Simulation summary

| Crystal | System | Functional | Remark | Result |
|---|---|---|---|---|
| hydroxylated α-cristobalite SiO2(101) (single silanols, 4.9 OH/nm²) | reaction Ge-O-H* + ZnEt2 → Ge-O-ZnEt* + C2H6 (next cycle's ligand exchange; following O-H* + GeCl4 → O-GeCl3* + HCl and then O-GeCl3* + H2O → O-GeCl2(OH)* + HCl and then O-GeCl2(OH)* + H2O → O-GeCl(OH)2* + HCl and then O-GeCl(OH)2* + H2O → O-Ge(OH)3* + HCl; the grafted Ge is bonded to one O of the surface), calculated in a cell of 1.63 square nanometers | HSE06-D3(BJ)//r²SCAN+rVV10 with a ωB97M-V cluster correction | r2SCAN+rVV10 missed its lab check on barriers | E(TS) − E(adsorbed reactants) 0.93 eV; relative energy of the TS (separated reactants = 0) 0.16 eV; overall barrier height including desorption, max(Ej − Ei) over all states i and later states j 0.93 eV |
| clean anatase TiO2 (001) slab | etch step (*Cl)2(*O)TiCl2 → the surface without it + TiCl4(g) (TiCl4 leaving; once the site has reacted with 4 HCl), simulation cell with a 1.28 nm² cross-section parallel to the surface | ωB97M-V//r²SCAN+rVV10 | not checked against measurements; it's only for a move to another site; the saddle may be that of another motion; the surface is metastable, as it has a lower form | activation energy 1.26 eV; energy barrier of the back reaction from the adsorbed products 0.16 eV |
| Si(110), with one F on each top Si atom | etch step F2(g) → F (on the site's own Si and its neighbour Si) + F (on the site's own Si), with the surface's Si-Si parted (the first reaction of F2 near the Si-Si back bond of (*Si)(*SiF)SiF2; once the site has reacted with 1 F2), 1.25 nm² cell | HSE06-D3(BJ)//r²SCAN+rVV10 with a ωB97M-V cluster correction | r2SCAN+rVV10 missed its lab check on barriers; another bond may react more easily | E(TS) − E(adsorbed reactants) 0.22 eV; relative TS energy (separated reactants = 0) 0.12 eV; reverse barrier height 7.45 eV; overall activation barrier ΔE‡ (largest uphill difference between any state and a subsequent one) 0.22 eV |
| otherwise clean GaAs(110) | reaction AsH3(g) + CH3* → AsH2* + CH4(g) (exchange with a surface group; the molecule's H atom bonds to the surface group's C atom, and the rest of the molecule stays on the surface) at a surface Ga atom, a neighbouring As bears H, 1.35 nm² cell | ωB97M-V//r²SCAN+rVV10 | not checked against measurements | surface reaction barrier from the adsorbed reactant, E_act 1.27 eV; saddle-point energy relative to the separated reactants 0.54 eV; reverse barrier height with respect to the products in their adsorbed state 1.68 eV |
| Br-Ge(100) surface (2×1, 1 Br on each dimer atom) | etch step (*Ge)2GeBr2 + H2O(g) → (*Ge)GeBr2(OH) + *GeH (H2O breaking the Ge-Ge back bond; once the site has reacted with 1 Br2), computational cell spanning 1.28 nm² in the surface plane | r²SCAN+rVV10 | this method missed its lab check on barriers; a higher saddle may lie on the way; includes the strain of a crowded layer; one ligand starts as a bridge to another atom; other bonds change too; the saddle covers only a later part of the step | E(TS) − E(adsorbed reactants) 0.56 eV; relative TS energy (separated reactants = 0) 0.21 eV; overall activation barrier ΔE‡ (largest uphill difference between any state and a subsequent one) 0.56 eV |
| 4H-SiC(000-1):H (1 H per top C) | etch step H(g) → H (on the site's own C), with the surface's Si-C (the named bond) parted, which frees CH4 (the first reaction of H• near the C-Si back bond of (*Si)CH3; once the site has reacted with 2 H2), computational cell spanning 0.98 nm² in the surface plane | rev-vdW-DF2//r²SCAN+rVV10 | r2SCAN+rVV10 missed its lab check on barriers; another bond may react more easily; on the hexagonally stacked one of this polytype's two terraces; semilocal DFT tends to lower or remove radicals' barriers | E(TS) − E(adsorbed reactants) 0.16 eV; relative TS energy (separated reactants = 0) 0.05 eV; reverse barrier height 2.90 eV; overall activation barrier ΔE‡ (largest uphill difference between any state and a subsequent one) 0.16 eV |
| β-Si3N4(0001) bearing 6.0 NH2 groups and 6.0 NH groups per nm² | reaction N-SiH2(NHtBu)* + NH2 → N-SiH2(NH2)* + NHtBu (ligand's substitution by a radical; following N-H* + SiH2(NHtBu)2 → N-SiH2(NHtBu)* + tBuNH2; the grafted Si is bonded to one NH of the surface), cell cross-section 1.50 nm² parallel to the surface | HSE06-D3(BJ)//r²SCAN+rVV10 with a ωB97M-V cluster correction | not checked against measurements; a barrierless path may exist | activation energy from the start of the reaction path 0.17 eV; saddle-point energy relative to the separated reactants -0.07 eV; reverse barrier height with respect to the products in their adsorbed state 0.52 eV; energetic span δE, max(Ej − Ei) with state j after state i, desorption included 0.38 eV |
| amorphous Y2Si2O7 | reaction Si-O + NH3 → Si-NH2 + H-O of one molecule with one Si-O bond, at the bond with the lowest transition state found | r²SCAN+rVV10 | barely checked against measurements; a learned potential made the glass; probably about 0.2 eV too low, to judge by coupled cluster on molecules; the search is unsure in glasses with a metal; the attacked bond doesn't fully break; includes the molecule's move from another atom, where it may react more easily | activation barrier ΔE‡ referenced to the molecule's most stable precursor state at the bond 1.17 eV |
| bare β-Ga2O3(010) | reaction H2 → H* + H* (dissociative adsorption), 1.37 nm² cell | r²SCAN+rVV10 | this method missed its lab check on barriers | surface reaction barrier from the adsorbed reactant, E_act 0.05 eV; saddle-point energy relative to the separated reactants -0.21 eV |
| adsorbate-free InAs(110) | etch step HF(g) → F (on 1 In) + H (on 1 As) (HF splitting its H-F bond, starting over In and As), computational cell spanning 1.57 nm² in the surface plane | HSE06-D3(BJ)//r²SCAN+rVV10 | not checked against measurements | E(TS) − E(adsorbed reactants) 0.56 eV; relative TS energy (separated reactants = 0) 0.06 eV; reverse barrier height 0.35 eV |
| clean InN(10-10) | reaction NH2N(CH3)2(g) → NH2* + N(CH3)2* (dissociative adsorption; NH2 goes to the In atom and N(CH3)2 to the N atom) at two bonded surface atoms (bare In and bare N), 1.61 nm² cell | RPBE//r²SCAN+rVV10 | r2SCAN+rVV10 missed its lab check on barriers; a carrier lies partly on the slab's underside; a higher saddle may lie on the way | surface reaction barrier from the adsorbed reactant, E_act 2.40 eV; saddle-point energy relative to the separated reactants 1.51 eV; activation energy of the reverse reaction 2.55 eV |
| clean (001) facet of m-WO3 | etch step NF3(g) → F (on 1 W) + NF2 (on 1 O) (NF3 breaking its N-F bond), simulation cell with a 1.08 nm² cross-section parallel to the surface | HSE06-D3(BJ)//r²SCAN+rVV10 | not checked against measurements | forward activation barrier starting from the adsorbed reactant 1.45 eV; transition-state energy vs. reactants at infinite separation 1.10 eV; activation energy of the reverse reaction 1.35 eV; Ea,overall (largest rise from any state to a later one) 1.45 eV |